{"formula": "Ga1 Ge2 Sb1 Te5", "sg": "P3m1", "case": "+1% biaxial strain in (0001), no Poisson relaxation", "xc": "LDA", "remark": "doubtful", "average DOS within approximately ±0.2 eV of the Fermi level [states/eV per atom]": 0.255}